First-principles data

amorphous InGaZnO4 of low density (5.24 g/cm³), O atom (bonded to 2 In and 2 Zn; to 2 In and 1 Zn without the defect; 3.39 Å from the defect) at interstitial H (charge -1; as a hydroxyl; nearest metals In at 2.6 Å, In at 2.6 Å, Ga at 2.7 Å, Ga at 2.8 Å and In at 2.8 Å) / r2SCAN (remark: such values missed their lab check; a learned potential made the glass; metals trap two of the electrons, and in HSE06 such forms are almost never as stable as charge +1) / ¹⁷O C_Q: 4.57 MHz / EFG tensor asymmetry: 0.48